{"compound": "Ag2CrO2", "space_group": "P-3m1", "system": "(10-10) surface, 10.1 Å film", "method": "PBEsol", "magnetization M [μ_B/atom]": 0.52}
{"compound": "V4Pd", "space_group": "Fmmm", "method": "vdW-DF", "remark": "doubtful: it includes the strain energy of another functional's geometry", "formation energy per atom [eV atom⁻¹]": -0.06}
{"compound": "MgCd2Zn2Se5", "space_group": "R3m", "system": "(11-20) facet, 8.3 Å film", "method": "HSE03", "remark": "doubtful: it includes the strain energy of another functional's geometry", "surface energy per unit area [J m⁻²]": 0.32}
{"compound": "LiLuC2O6", "space_group": "R-3", "method": "PBEsol+U", "theoretical largest energy gap near the Fermi level [eV]": 4.356, "theoretical highest occupied to lowest unoccupied eigenvalue gap [eV]": 4.356}